DFT results

Nb2Cr2CN in P4mm; DFT (PBEsol); formation energy per atom: -0.64 eV per atom
InGaSe2 in P-3m1, sheet, 1 layer; DFT-LDA; formation energy per atom: -0.45 eV per atom